Computed values

| formula | space group | method | splitting of the top two valence bands [eV] |
|---|---|---|---|
| Cs<sub>2</sub>SbBr<sub>6</sub>Cl | Fm-3m | r2SCAN+rVV10 | 0.00 |
| Cs<sub>4</sub>PbU<sub>3</sub>O<sub>12</sub> | Im-3m | r²SCAN | 0.00 |
| (HCl)<sub>2</sub>(Br<sub>2</sub>) | P-1 | r2SCAN+rVV10 | 0.11 |
| BaRuO<sub>5</sub> | R-3c | r²SCAN | 0.00 |
| C6H7NO6S2 | P-1 | r2SCAN+rVV10 | 0.00 |
| GeS | P3m1 | r2SCAN+rVV10 | 1.77 |
| Dy<sub>3</sub>ONS<sub>2</sub> | C2/m | r²SCAN | 0.06 |
| wurtzite-kesterite Ag<sub>2</sub>ZnSiS<sub>4</sub> | - | r²SCAN | 0.19 |